First-principles data

At the G0W0 with the Bethe-Salpeter equation (from r²SCAN) level, tetragonal ordered Mg0.5Zn0.5O in I4_1/amd (remark: estimated for the indirect exciton, with the direct one at 5.35 eV) shows a computed optical energy gap from BSE on top of G0W0 of 4.18 eV. Experiment gives Mg0.5Zn0.5O (alloy) a band gap of 4.5 eV (film, metastable solid solution).

According to r²SCAN+U, monoclinic Sm6WMo5O18 in P2_1 (remark: 4f moments left out) has a magnetic moment per atom of 0.00 Bohr magnetons per atom.

At the optB86b-vdW level, monoclinic Sb16IF47 in Cm (non-spin-polarized) shows an atomic volume of 16.8 Å³/atom.

At the r²SCAN level, Sc5MgAl4 in P4/mmm shows a magnetic moment per atom of 0.00 Bohr magnetons per atom.